Calculated properties

RbSr$_{2}$Ca$_{3}$ (#123) (using the BaSr$_{2}$Ca$_{3}$ cell parameters) was studied in hybrid DFT (HSE06), where its average DOS within approximately ±0.2 eV of the Fermi level equals 0.920 states/eV per atom.
Within BEEF-vdW, Nb$_{3}$Rh (#225) is found to have a calculated band gap of 0.00 eV. In the lab, Nb3Rh (A15, Pm-3n) shows a band gap of 0 eV (a metal, no gap).
Hf$_{4}$N$_{3}$O (#65) was studied in MACE-MPA-0 (machine-learned potential), where its volume per atom equals 11.8 Å^3/atom.
Within N12-SX, Cs$_{2}$MoOBr$_{5}$ (#107) is found to have a calculated band gap of 2.24 eV.
Within MS1, VMoNi$_{10}$ (#2) is found to have an average DOS within approximately ±0.4 eV of the Fermi level of 1.044 states/eV per atom.
InSbO3 (R3m) (at 6 GPa) was studied in DFT (r2SCAN), where its calculated lowest direct bandgap equals 4.079 eV.
Within DFT-LDA, BaSrH3Br (C2/m) is found to have an enthalpy of formation of -1.18 eV per atom.
Within DFT (r2SCAN), Al$_{2}$B$_{2}$AsP$_{3}$ (#6) is found to have an enthalpy of formation of -0.32 eV per atom.
Within HISS, Rb$_{2}$YH$_{5}$ (#107) (remark: without LO-TO splitting) is found to have a highest Γ-point phonon frequency of 1364 cm^-1.
MgYIr$_{2}$In$_{2}$ (#164) was studied in DFT (r2SCAN), where its average DOS within approximately ±0.2 eV of the Fermi level equals 0.374 states/eV per atom.
Within LAK, NiAs-type scandium monotelluride (-1% [1-100] uniaxial strain) is found to have a calculated band gap of 0.00 eV.
Within DFT (r2SCAN), Mg$_{2}$ZnS$_{3}$ (#9) (using the Mg$_{2}$ZnSe$_{3}$ cell parameters) is found to have a lowest ω$_{opt}$(Γ) (< 0 if imaginary) of 86.65 cm^-1.